Calculated properties

a single Ni atom adsorbed on monolayer 1T-PtS₂ was studied in HSE06+D3(BJ)//r2SCAN+rVV10 (remark: the same calculation in r2SCAN+rVV10 missed its lab check on metal adatoms), where its adsorption energy referenced to the isolated gas-phase atom (negative if bound) equals -1.913 eV.

a single Co adatom on Al(111) with In in a quarter of its top layer was studied in PBEsol (remark: the same calculation in r2SCAN+rVV10 missed its lab check on metal adatoms; the adatom is metastable, as it's lower once it enters or rearranges the surface; functionals disagree on its spin; the added element's arrangement is assumed), where its adsorption energy referenced to the isolated gas-phase atom (negative if bound) equals -4.832 eV.

Within RPBE, a single N adatom on Rh(110) (remark: not checked against measurements) is found to have an adsorption energy referenced to the isolated gas-phase atom (negative if bound) of -5.045 eV.

a lone Au adatom on 3% biaxially compressed Ti(0001) was studied in PBEsol (remark: the same calculation in r2SCAN+rVV10 missed its lab check on metal adatoms; the program warned about an electronic state; the clean slab's structure differs between functionals), where its adsorption energy referenced to the isolated gas-phase atom (negative if bound) equals -4.740 eV.

Within r2SCAN+rVV10, an isolated Co adatom on Co(0001) with in-surface Pt at a concentration of 1/4 ML (remark: this method missed its lab check on metal adatoms; the added element's arrangement is assumed) is found to have an adsorption energy referenced to the isolated gas-phase atom (negative if bound) of -3.843 eV.

one Co atom adsorbed on two Pd monolayers grown pseudomorphically on Mo(110) was studied in PBEsol (remark: the same calculation in r2SCAN+rVV10 missed its lab check on metal adatoms; probably depends on the cell's size; the added element's arrangement is assumed), where its adsorption energy referenced to the isolated gas-phase atom (negative if bound) equals -4.475 eV.

Within RPBE, an isolated Bi adatom on Re(0001) (remark: the same calculation in r2SCAN+rVV10 missed its lab check on metal adatoms) is found to have an adsorption energy referenced to the isolated gas-phase atom (negative if bound) of -3.189 eV.

Within RPBE, a single Ru adatom on Au(111) under 1.5% of biaxial tension (remark: the same calculation in r2SCAN+rVV10 missed its lab check on metal adatoms) is found to have an adsorption energy referenced to the isolated gas-phase atom (negative if bound) of -2.668 eV.

an isolated Al adatom on Ag(110) was studied in RPBE (remark: the same calculation in r2SCAN+rVV10 missed its lab check on metal adatoms), where its adsorption energy referenced to the isolated gas-phase atom (negative if bound) equals -2.788 eV.

an individual Bi atom on an uncovered InAs(110) substrate was studied in rev-vdW-DF2 (remark: the same calculation in r2SCAN+rVV10 missed its lab check on metal adatoms), where its adsorption energy referenced to the isolated gas-phase atom (negative if bound) equals -2.000 eV.

Within rev-vdW-DF2, a single Ge atom adsorbed on monolayer 1T-PtSe₂ (remark: not checked against measurements) is found to have an adsorption energy referenced to the isolated gas-phase atom (negative if bound) of -2.417 eV.

Within RPBE, a lone Au adatom on 3% biaxially compressed Cu(110) (remark: the same calculation in r2SCAN+rVV10 missed its lab check on metal adatoms) is found to have an adsorption energy referenced to the isolated gas-phase atom (negative if bound) of -2.840 eV.

Within PBEsol, a single Sb adatom on bare Si(100), with buckled dimers (p(2×2)) (remark: not checked against measurements; the adatom is metastable, as it's lower once it enters or rearranges the surface) is found to have an adsorption energy referenced to the isolated gas-phase atom (negative if bound) of -3.276 eV.

Within r2SCAN+rVV10, Cu adatom on monolayer WS₂, biaxial tensile strain ε = 1.5%, single-adatom limit (remark: this method missed its lab check on metal adatoms) is found to have an adsorption energy referenced to the isolated gas-phase atom (negative if bound) of -1.481 eV.

Within RPBE, an isolated Na adatom on Pd(111) (remark: the same calculation in r2SCAN+rVV10 missed its lab check on metal adatoms; the slab's magnetism may be an artefact) is found to have an adsorption energy referenced to the isolated gas-phase atom (negative if bound) of -2.254 eV.

an isolated Ir adatom on V(110) was studied in PBEsol (remark: the same calculation in r2SCAN+rVV10 missed its lab check on metal adatoms), where its adsorption energy referenced to the isolated gas-phase atom (negative if bound) equals -8.790 eV.